Within rVV10, SnSiSe3 in P21/c is found to have a mean electron effective mass of 0.44 m_e.